At the HSE06@PBE level, a sheet of Ge2SiP3 (+4.5% biaxial strain in its plane) shows an E_vac − E_VBM of 5.94 eV. At the r²SCAN level, a sheet of GeP (-0.5% biaxial strain in its plane) shows an E_vac − E_VBM of 5.91 eV. At the r²SCAN level, an ultrathin sheet of Si3C5 (-0.8% biaxial strain in its plane) (remark: doubtful) shows an E_vac − E_VBM of 4.93 eV. According to GGA-PBE, a sheet of MoSTe (remark: doubtful) has an E_vac − E_VBM of 4.39 eV. At the GGA-PBEsol level, an ultrathin sheet of MoS2 (molybdenum disulphide) (on the lattice of MoSe2) shows an E_vac − E_VBM of 5.75 eV. At the TPSS level, an ultrathin sheet of Mo3S5Se (remark: doubtful) shows an E_vac − E_VBM of 5.70 eV. At the GGA-PBE level, an ultrathin sheet of Ge2NCl shows an E_vac − E_VBM of 4.69 eV. At the GGA-PBE level, a sheet of Hf2SSe3 shows an E_vac − E_VBM of 5.56 eV.